| Compound | System | Theory | Remark | Areal Bader charge density of the C [e/nm²] |
|---|---|---|---|---|
| the fcc Cu(111) / 7.5 C atoms per nm² / fcc Cu(111) junction | listed from the bottom up, close-packed rows parallel, the two leads twinned | r2SCAN | an idealized interface; a lower structure may exist | -3.7 |
| Rh/Rh via interface, fcc (001) on both sides, with 6.9 C atoms/nm² at the interface | listed in order from bottom to top, close-packed rows aligned in plane | r2SCAN | an idealized interface | -4.0 |